First-principles data

Crystal & Symmetry & System & Method & Result \\
\hline
TiSiC₂ & P-4m2, No. 115 & [100] axis strained by +2.4%, remaining dimensions unchanged & SCAN+rVV10 & total energy per atom referenced to zero strain 7.173 meV/atom; uniaxial stress σ (positive in tension) 8.324 GPa \\
wurtzite BeO & P63mc & +2% biaxial strain in the (10-10) plane, other dimensions held & Tersoff (force field) & total energy per atom referenced to zero strain 9.664 meV/atom; average in-plane stress (tensile positive) 10.01 GPa \\
BaSiF₆ & Fm-3m, No. 225 & +1.5% isotropic strain within the (001) plane & r²SCAN & total energy per atom referenced to zero strain 3.342 meV/atom; average in-plane stress (tensile positive) 1.720 GPa \\
SrBiBS4 & C2/m & +1.2% biaxial strain in the (100) plane & MACE-MPA-0 (machine-learned potential) & total energy per atom referenced to zero strain 1.311 meV/atom; average in-plane stress (tensile positive) 0.708 GPa \\
RbMgAgTe2 & I-4m2 & -1% uniaxial strain along [001] & SCAN & total energy per atom referenced to zero strain 0.369 meV/atom; uniaxial stress σ (positive in tension) -0.324 GPa \\
strontium aluminum telluride SrAl₂Te₄ & P4/nbm, No. 125 & -3% isotropic strain within the (110) plane & GGA-PBEsol & total energy per atom referenced to zero strain 12.90 meV/atom; average in-plane stress (tensile positive) -2.269 GPa \\
MnPd₂In intermetallic & Fm-3m, No. 225 & -0.75% isotropic strain within the (001) plane & MACE-MPA-0 (machine-learned potential) & total energy per atom referenced to zero strain -0.126 meV/atom; average in-plane stress (tensile positive) 0.168 GPa \\
PbSiGe6 & I-4 & +3% biaxial strain in the (001) plane & HSE & total energy per atom referenced to zero strain 15.66 meV/atom; average in-plane stress (tensile positive) 3.275 GPa \\
Hf₄IrAu intermetallic & P4/mmm, No. 123 & uniaxial [001] strain of +2% & PET-OMat-S (machine-learned potential) & total energy per atom referenced to zero strain 2.341 meV/atom; uniaxial stress σ (positive in tension) 1.856 GPa \\
barium bismuth niobium oxide Ba₂BiNbO₆ & C2/m, No. 12 & uniaxial [001] strain of +1.6% & r2SCAN+D3(BJ) & total energy per atom referenced to zero strain 2.103 meV/atom; uniaxial stress σ (positive in tension) 2.718 GPa \\
CdMg3ZnS2Te3 & Cm & -2.4% biaxial strain in the (001) plane, other dimensions held & r²SCAN & total energy per atom referenced to zero strain 11.25 meV/atom; average in-plane stress (tensile positive) -2.781 GPa \\
hexagonal Mg₃BN₃ & - & +1.5% isotropic strain within the (0001) plane & rev-vdW-DF2 & total energy per atom referenced to zero strain 3.689 meV/atom; average in-plane stress (tensile positive) 2.955 GPa \\
ordered Mg₀.₅Zn₀.₅S & I-42d, No. 122 & uniaxial [110] strain of +1% & r²SCAN & total energy per atom referenced to zero strain 0.462 meV/atom; uniaxial stress σ (positive in tension) 0.699 GPa \\
gallium aluminum phosphide GaAl₂P₃ & I-4m2, No. 119 & uniaxial [001] strain of +2.4% & SOGGA & total energy per atom referenced to zero strain 3.121 meV/atom; uniaxial stress σ (positive in tension) 2.158 GPa \\
K₂MnCl₄Br₂ & I4/mmm, No. 139 & +2.4% isotropic strain within the (001) plane & MACE-MPA-0 (machine-learned potential) & total energy per atom referenced to zero strain 2.059 meV/atom; average in-plane stress (tensile positive) 0.464 GPa \\
ordered CaS₀.₅Se₀.₅ & P4/mmm, No. 123 & +0.75% isotropic strain within the (001) plane & PET-OMat-S+D3(BJ) (machine-learned potential) & total energy per atom referenced to zero strain 1.148 meV/atom; average in-plane stress (tensile positive) 1.003 GPa \\
lanthanum selenide LaSe₂ & Immm, No. 71 & +2.25% isotropic strain within the (010) plane & optB88-vdW & total energy per atom referenced to zero strain 6.927 meV/atom; average in-plane stress (tensile positive) 1.652 GPa \\
BeZn₄SeTe₄ & Imm2, No. 44 & +1% isotropic strain within the (100) plane & GGA-PBEsol & total energy per atom referenced to zero strain 1.702 meV/atom; average in-plane stress (tensile positive) 1.058 GPa \\
wurtzite ZnO & P63mc & +0.8% biaxial strain in the (10-10) plane & PET-MAD-S 1.6 (machine-learned potential) & total energy per atom referenced to zero strain 0.943 meV/atom; average in-plane stress (tensile positive) 1.546 GPa \\
1T-HfSe2 & P-3m1 & +2.4% shear strain between [1-100] and [11-20] & LDA & total energy per atom referenced to zero strain 2.095 meV/atom; shear stress component 1.182 GPa \\
Al₃B₂As₅ & R3m, No. 160 & +2.4% biaxial strain parallel to (10-10), zero out-of-plane strain & PET-OMat-S (machine-learned potential) & total energy per atom referenced to zero strain 13.64 meV/atom; average in-plane stress (tensile positive) 4.407 GPa \\
CuIr3 & Cmmm & +2.4% uniaxial strain along [100], other dimensions held & PET-OMat-S (machine-learned potential) & total energy per atom referenced to zero strain 9.899 meV/atom; uniaxial stress σ (positive in tension) 8.969 GPa \\
ordered Sn₁.₅Si₁.₅Pb & P3m1, No. 156 & -0.5% isotropic strain within the (10-10) plane & PBEsol+D3(BJ) & total energy per atom referenced to zero strain 0.491 meV/atom; average in-plane stress (tensile positive) -0.538 GPa \\
CuGa₂AsS₂ & I-4m2, No. 119 & uniaxial [100] strain of +2% & PET-MAD-S 1.6+D3(BJ) (machine-learned potential) & total energy per atom referenced to zero strain 2.247 meV/atom; uniaxial stress σ (positive in tension) 1.876 GPa \\
Sr2CaSnTe2Se2 & P2/m & +3.6% shear strain between [001] and [010] & MACE-MPA-0 (machine-learned potential) & total energy per atom referenced to zero strain 3.073 meV/atom; shear stress component 0.838 GPa \\
MnP-type PdSi & Pnma, No. 62 & uniaxial [001] strain of -3.6% & PET-OMat-S (machine-learned potential) & total energy per atom referenced to zero strain 6.266 meV/atom; uniaxial stress σ (positive in tension) -3.866 GPa \\
B5N3PAs & Imm2 & +3% biaxial strain in the (100) plane & PET-OMAD-S (machine-learned potential) & total energy per atom referenced to zero strain 23.54 meV/atom; average in-plane stress (tensile positive) 14.78 GPa \\
ordered Mg₀.₅Cd₀.₅S & R3m, No. 160 & [0001] axis strained by +1%, remaining dimensions unchanged & revTPSS & total energy per atom referenced to zero strain 0.587 meV/atom; uniaxial stress σ (positive in tension) 0.899 GPa \\
InGa4AlSb6 & P3m1 & -4.5% uniaxial strain along [11-20], other dimensions held & r²SCAN & total energy per atom referenced to zero strain 20.25 meV/atom; uniaxial stress σ (positive in tension) -5.014 GPa \\
ordered Ba₀.₂₅Sr₀.₅Ca₀.₂₅Se & Cmmm, No. 65 & +1.5% isotropic strain within the (010) plane & LDA & total energy per atom referenced to zero strain 4.526 meV/atom; average in-plane stress (tensile positive) 1.756 GPa \\
lithium cadmium indium selenide LiCdInSe₃ & Cm, No. 8 & +2.4% isotropic strain within the (001) plane & r²SCAN & total energy per atom referenced to zero strain 5.061 meV/atom; average in-plane stress (tensile positive) 1.227 GPa \\
copper mercury tin telluride Cu₂HgSnTe₄ & I-42m, No. 121 & applied [110]–[001] shear of +2.25% & MACE-MPA-0 (machine-learned potential) & total energy per atom referenced to zero strain 1.066 meV/atom; shear stress component 0.485 GPa \\